Computed values

Q: What does EAM (force field) give for hexagonal Ti2PtCuAl2 (P-6m2, no. 187)?
A: The B0 is 94 GPa.

Q: What does GGA-PBEsol give for monoclinic Sc3SiSe2 (C2/c, no. 15) (remark: without LO-TO splitting)?
A: The highest-frequency Γ mode without LO–TO splitting is 352 cm⁻¹.

Q: What does MACE-MPA-0 (machine-learned potential) give for tetragonal Sc4RuCo (I422, no. 97)?
A: The GH is 26.59 GPa, the aggregate Young's modulus Y (VRH) is 71.66 GPa, the stiffness matrix element C11 is 130.9 GPa, the stiffness matrix element C12 is 78.03 GPa, the stiffness matrix element C13 is 41.76 GPa and the stiffness matrix element C33 is 125.4 GPa.

Task: estimate the r2SCAN meta-GGA result for S_{O} in rhombohedral Ca2LaBiO6 (R-3, no. 148) (16.7% S doping) (remark: doubtful).
Answer: computed largest energy gap near the Fermi level 2.217 eV

Task: estimate the r2SCAN meta-GGA result for tetragonal NiPdTl12 (I4/mmm, no. 139) (remark: doubtful: the k-mesh, or the interpolation on it, may be too coarse).
Answer: cell parameter a 6.664 Å and unit cell dimension c 17.23 Å

Q: What does GGA-PBEsol give for a neutral Si vacancy (next to 1 Si and 3 Sn) in Sn7Ge5Si4 (P1) (32-atom cell)?
A: The average outward displacement of the defect's nearest neighbors is -0.404 Å and the max. displacement of host atoms is 1.099 Å.

Task: estimate the PBE0-1/3 result for neutral V_{Ga} in monoclinic GaSi3C3N (Pm, no. 6) (32-atom supercell) (remark: doubtful).
Answer: computed largest energy gap near the Fermi level 1.317 eV

Q: What does r2SCAN meta-GGA give for P_{O} (next to 2 Cu) in orthorhombic Sr2CuO3 (Immm, no. 71) (1-in-15 replacement)?
A: The substitution energy is 5.72 eV.